{"formula": "bare Mo(110) versus dried amorphous SiO2, with strained, exposed Si and 1.4 free OH per nm²", "case": "initial uptake of MoO2Cl2 after the inhibitor aniline (100 Pa; a full layer wherever it stays), precursor at 10 Pa", "xc": "transition-state theory on r2SCAN+rVV10 (no better than guessing on published processes)", "remark": "this method missed its lab check on sticking probabilities; first steps on ideal surfaces, not a film's selectivity; one patch of a glass that a learned potential made; the limits are for a further step that takes 1 s or no time; the slab has a lower form; this approach missed its lab check on selectivity; uptake on Mo(110) may be too high; uptake on dried SiO2 is rough", "lower limit of log10 of the uptake rate on Mo(110) over that on dried SiO2 (250 °C)": -1.5, "upper limit of log10 of the uptake rate on Mo(110) over that on dried SiO2 (250 °C)": 7.5}